First-principles data

| Crystal | Space group | System | Method | Remark | Result |
|---|---|---|---|---|---|
| amorphous SiO2 with 4.1 F per nm² | - | surface Si atom (bonded to 3 O and F, and to O of the adsorbate; 1.3 Å below the adsorbate-free surface's top heavy atom) beside intact adsorbed Hf(MeCp)2Me(OMe), coverage 0.69 per nm² | r²SCAN ΔSCF on r²SCAN+rVV10 geometries | its lab check passed, but had no case like this; one small patch, and a learned potential made the glass; the surface is metastable, as it has a lower form; partly dissociated, with a bond stretched by over 18% | Si 2p3/2 core-level binding energy (CLBE, from the surface's pre-adsorption vacuum level, aligned to one measured peak) 109.36 eV; EB(Si 2p3/2) − EB(substrate Si 2p3/2) -0.15 eV; initial-state component of the Si 2p3/2 binding energy shift with respect to the substrate line 0.15 eV; Si 2p3/2 core-level shift from the substrate line (final-state part only) -0.30 eV |
| zinc-blende SiGe | F-43m | Zn on Si's site, an ordered alloy, charge 0, spin 1, about C3v symmetry | HSE06 | probably depends on the cell's size | total net spin on germanium atoms 1.14 electrons; total net spin on silicon atoms 0.69 electrons; total net spin on zinc atoms 0.17 electrons |
| bare monoclinic ZrO2(-111) | - | C atom (bonded to 2 H and 2 C; one of 2 alike) of intact adsorbed BuSH, coverage 0.75 per nm² | r²SCAN ΔSCF on r²SCAN+rVV10 geometries | not checked against measurements; at best metastable, as a reacted form is lower | core-level C 1s binding-energy shift (relative to C bonded to 2 H and 2 C in gaseous BuSH, the lower in binding energy of 2 such) -0.80 eV; initial-state part of the C 1s shift (relative to C bonded to 2 H and 2 C in gaseous BuSH, the lower in binding energy of 2 such) 0.22 eV; final-state (screening) part of the C 1s shift (relative to C bonded to 2 H and 2 C in gaseous BuSH, the lower in binding energy of 2 such) -1.02 eV |
| amorphous InZnO_x (In/Zn = 1/3) | - | O atom (bonded to 1 In and 3 Zn; 3.02 Å from the defect) at an O vacancy with one H 3.4 Å away (charge -1; as H on metal; the missing O was bonded to 3 In and 1 Zn; the metals nearest to the vacant site are In at 1.7 Å, Zn at 2.0 Å, Zn at 2.2 Å, Zn at 2.7 Å and Zn at 3.0 Å) | r²SCAN | not checked against measurements; a learned potential made the glass; it may ionize in a larger cell; metals trap two of the electrons, and in HSE06 such forms are almost never as stable as charge +1; without the cell's charged background, about 0.2 eV higher per unit of positive charge; with the core hole its sign may differ | O 1s binding energy shift in the initial-state approximation, relative to the O mean in the pristine film 0.23 eV; initial-state O 1s core-level binding energy shift relative to the same atom in the defect-free structure 0.20 eV |
| Pt_2 adsorbed on pristine rutile TiO₂(110) | - | most stable structure that is 3D or stands on the surface | r²SCAN+rVV10 | the heaped form may be barely stable, or a saddle; depends on the slab's thickness | shortest Pt-Pt distance in the cluster 2.37 Å; minimum distance to surface O atoms 2.15 Å; sum of the Bader charges of the cluster atoms 0.08 e; Hirshfeld-partitioned net spin moment on the supported cluster 1.9 μB; cluster/support interaction energy with the isolated cluster kept at its adsorbed geometry (positive for attraction) 1.82 eV |
| bare Pt(111) substrate | - | ordered monolayer of the phosphonic acid C18H39O3P (R-PO(OH)2 → RPO3* + H2, R = octadecyl), coverage 4.28 molecules nm⁻², 2 per surface cell | BEEF-vdW on rev-vdW-DF2 geometries | this kind of calculation missed its lab check; such changes were mostly too negative | ΔΦ -1.32 eV |
| orthorhombic Hf0.5Zr0.5O2(100) on amorphous SiO2 | - | O atom (bonded to 2 Zr at 2.11 to 2.24 Å and 2 Hf at 2.15 to 2.17 Å; 2.5 Å from the defect's centre; 5.2 Å into the orthorhombic Hf0.5Zr0.5O2 from the interface) at an O vacancy (charge -2; 4.5 Å into the orthorhombic Hf0.5Zr0.5O2 from the interface) in a stack | PBEsol ΔSCF on HSE06 geometries | atoms' shifts narrowly missed their lab check; one small model of the interface; the alloy is an ordered stand-in | O 1s binding energy shift with respect to the same atom without the defect -0.16 eV; initial-state contribution to the O 1s core-level shift relative to the same atom without the defect -0.08 eV; core-hole screening contribution to the O 1s shift with respect to the same atom in the absence of the defect -0.08 eV |
| reaction VCl₄(g) + SiHCl₃(g) → V(SiCl₃)Cl₃(g) + HCl(g) | - | - | ωB97X-D3(BJ) | - | V–Si internuclear separation for the new bond in the first-listed product 2.42 Å; Mayer bond order of the new V-Si bond in the first product 0.91; q_V (Hirshfeld, product 1) 0.27 e; H-Cl bond length in the second product (bond formed by the reaction) 1.28 Å; Mayer's bond order for the new hydrogen-chlorine bond in the second-listed product 0.99 |
| cubic HfN | Fm-3m | vacancy-mediated tin diffusion, Hf-substitutional, in a pair with V_Hf, rich limits at Δμi = 0 or zero vacancy formation energy, whichever is reached first, without other compounds | optB86b-vdW on r²SCAN geometries | the same calculation in r2SCAN missed its lab check; diffusion in real samples may be far faster | activation energy of diffusion with equilibrium vacancies, Hf-rich 5.45 eV; activation energy of diffusion with equilibrium vacancies, N-rich 3.79 eV |
| the reaction Ir(CH2CHCH2)(CO)3* → Ir(CH2CHCH)(CO)3* + H* on Ir(211) precovered with 7.7 O per nm² | - | 1.82 nm² cell | RPBE//rev-vdW-DF2 | a lower path, on which other bonds change too, may exist; the path may rise further; only an estimate, as no saddle converged | transition-state level on the energy profile, with the gas-phase reactant as zero 1.60 eV |
| hydroxylated wurtzite ZnO(0001), with 5.6 bridging OH per nm² | - | surface Zn atom (bonded to 3 O, and to O of the adsorbate; 1.4 Å below the adsorbate-free surface's top heavy atom) beside the adsorbed product of the step OH* + MeOH → OMe* + H2O, coverage 0.92 per nm² | r²SCAN ΔSCF on r²SCAN+rVV10 geometries | the slab has an unscreened polarization field; the product may have lower forms | Zn 2p3/2 core-level shift from the substrate line (final-state part only) 0.09 eV |
| gas-phase dissociative ionization e⁻ + AsMe2(NEtMe) → AsMe(NEtMe) + CH3⁺ + 2 e⁻ | - | - | ωB97M-V//ωB97X-D3(BJ) | not checked against measurements | reaction threshold energy from thermochemistry at 0 K 12.35 eV |
| cubic Al₂Pt | Fm-3m | fluorite phase, (111)[11-2] shear deformation with the remaining strain components free to relax | r²SCAN | - | true shear stress at a shear strain of 1.4% 0.58 GPa; true shear stress at a shear strain of 3.5% 1.49 GPa; true shear stress at a shear strain of 7% 3.18 GPa; true shear stress at a shear strain of 10.5% 5.08 GPa; true shear stress at a shear strain of 14% 6.59 GPa |
| an O vacancy with added NH near the interface of orthorhombic Hf0.5Zr0.5O2(100) on amorphous Al2O3 | - | 0.0 Å into the amorphous Al2O3 from interface 1 | HSE06 | one site in one model; a lower structure may be missing; not checked against measurements | passivation reaction energy (negative if exothermic) exchanging atoms with N2 molecules and H2 molecules (Fermi level at mid-gap of orthorhombic Hf0.5Zr0.5O2) 0.10 eV; passivation reaction energy (negative if exothermic) from NH3, releasing H2 (Fermi level at mid-gap of orthorhombic Hf0.5Zr0.5O2) 1.22 eV |
| H-terminated Ge(100)-(2×1) (one H per dimer atom) | - | Ta atom (in C8H24N4Ta; bonded to 4 N, and to Ge of the surface) of the adsorbed product of the step Ge-H* + Ta(NMe2)5 → Ge-Ta(NMe2)4* + HNMe2, at a coverage of 0.78/nm² | PBEsol ΔSCF on r²SCAN+rVV10 geometries | not checked against measurements; the product may have lower forms; less sure, as electrons probably drifted into a level that the hole pulls down; less sure for a transition metal in a compound | core-level Ta 4f7/2 binding-energy shift relative to Ta bonded to 5 N in gaseous Ta(NMe2)5 0.40 eV |
| bare RuAl(110) | - | etch step CF4(g) → CF3 (on 2 Ru) + F (on 1 Al and 1 Ru) (CF4 breaking its C-F bond), 1.00 nm² cell | r²SCAN+rVV10 | r2SCAN+rVV10's magnetism here may be an artefact | zero-point energy correction to the activation barrier, relative to the adsorbed state -0.09 eV; zero-point vibrational energy correction to the TS energy, with separated reactants as the zero of energy -0.08 eV; ZPE contribution to the adsorption energy of the unreacted adsorbed state 0.01 eV |
| Ti₃AlC(001)–amorphous HfO₂–Ti₃AlC(001) junction | - | O on C's site (2.0 Å into the electrode from the electrode's outer plane; nearest its centre are O at 0.0 Å, Ti at 2.1 Å and Ti at 2.1 Å) in a stack | PBEsol on r²SCAN geometries | atoms' shifts narrowly missed their lab check; one small model of the interface; the stack's own moments are left out | defect-induced initial-state C 1s CLS of a single atom at 4.1 Å from the centre of the defect 0.02 eV |
| gas-phase ion-pair formation e⁻ + PH(NEtMe)2 → PH(NEtMe)⁻ + NEtMe⁺ (rearranged) + e⁻ | - | - | PBE0-D3(BJ)//ωB97X-D3(BJ) | not checked against measurements | reaction threshold energy from thermochemistry at 0 K 7.32 eV |
| oxygen interstitial close to the amorphous SiO₂/amorphous InGaZnO₄ interface | - | 1.2 Å into the amorphous InGaZnO4 from interface 1, bonded to 1 In + 1 O at charge +2, bonded to 2 Ga + 1 In at charge -2 | HSE06 | one site in one model; the defect moves or rebonds away from this site; not converged with the cell's size; this method missed its lab check | effective correlation energy U_eff at charge state -1 -0.82 eV |
| adsorbate-free Ta(110) | - | band of the C-C stretch of CH bonded to two C and Ru (mixed with the bend of CH bonded to two C and Ru; the higher in wavenumber of 2 such; 2 modes per cell) at the reacting site after the step RuCp2 → Ru(C5H5)* + C5H5*, computational cell 1.2 nm² in area | r²SCAN+rVV10 | such values missed their lab check in r2SCAN+rVV10; the product may have lower forms | lower end of the band's harmonic frequency range 1363 cm⁻¹; highest harmonic frequency in the band 1367 cm⁻¹ |
| amorphous 1:1:2 indium-gallium-zinc oxide | - | O atom (bonded to 2 Ga and 1 Zn; 3.85 Å from the defect) at an O vacancy with one H 4.3 Å away (charge -1; as H on metal; the missing O was bonded to 2 In and 2 Zn; the metals nearest to the vacant site are In at 1.7 Å, Zn at 1.9 Å, Zn at 2.0 Å, Zn at 2.6 Å and Zn at 3.3 Å) | r²SCAN | not checked against measurements; a learned potential made the glass; it may ionize in a larger cell; metals trap two of the electrons, and in HSE06 such forms are almost never as stable as charge +1; includes a lasting rearrangement of the glass; without the cell's charged background, about 0.2 eV higher per unit of positive charge; with the core hole its sign may differ | O 1s binding energy shift in the initial-state approximation, relative to the O mean in the pristine film -0.28 eV; initial-state O 1s core-level binding energy shift relative to the same atom in the defect-free structure -0.04 eV |
| adsorbate-free Co(0001) | - | Si atom (in C3H9Si; bonded to 3 C, and to 3 Co of the surface) of the adsorbed product of the step SiHMe3 → SiMe3* + H*, at a coverage of 1.19/nm² | r²SCAN ΔSCF on r²SCAN+rVV10 geometries | not checked against measurements; the product may have lower forms | core-level Si 2p3/2 binding-energy shift (relative to Si bonded to H and 3 C in gaseous SiHMe3, after adding the adsorbate-free surface's work function) -1.52 eV; initial-state part of the Si 2p3/2 shift (relative to Si bonded to H and 3 C in gaseous SiHMe3, after adding the adsorbate-free surface's work function) 1.35 eV; final-state (screening) part of the Si 2p3/2 shift (relative to Si bonded to H and 3 C in gaseous SiHMe3, after adding the adsorbate-free surface's work function) -2.87 eV |
| InP | - | Hᵢ-Mg_{In} complex, charge 0, C3v symmetry, local vibrational mode: the 7th highest of 8, in a phonon gap | r²SCAN | its lab check passed, but had no case like this; the cell may be too small | mode frequency (harmonic) 232 cm⁻¹; vibrational frequency in the harmonic approximation with magnesium-26 rather than magnesium-24 in the defect center 231 cm⁻¹ |
| gaseous Sc(NHMe)3 | - | name: tris(methylamido)scandium | binary-encounter-Bethe (BEB) theory on Hartree-Fock orbitals with an ωB97M-V threshold | not checked against measurements | Maxwellian EII rate coefficient at kT_e = 2 eV 7.7e-16 m³/s; Maxwellian EII rate coefficient at kT_e = 3 eV 5.1e-15 m³/s; Maxwellian EII rate coefficient at kT_e = 5 eV 2.9e-14 m³/s; Maxwellian EII rate coefficient at kT_e = 10 eV 1.4e-13 m³/s |